Simulation summary

[GGA-PBEsol] In2Al2P3Bi [Amm2]: calculated band gap = 0.00 eV
[DD-RSH-CAM+SOC] CdAg2TiS4 [I-4]: calculated band gap = 2.59 eV
[GGA-PBEsol] Cs2SrGe2Se2S2 [C2/m]: calculated band gap = 0.77 eV
[DSH] RbKSc2S4 [P-6m2]: calculated band gap = 3.69 eV
[SCAN] AlBN2 [P-4m2]: calculated band gap = 3.19 eV
[DFT-LDA] CaMgSn2O6 (calcium magnesium tin oxide) [R3]: calculated band gap = 2.74 eV
[r2SCAN meta-GGA] KRbRuO2Cl4 [I-4m2]: calculated band gap = 1.78 eV
[HSE06 hybrid DFT] Li2LaBiSe3S [Pm]: calculated band gap = 2.22 eV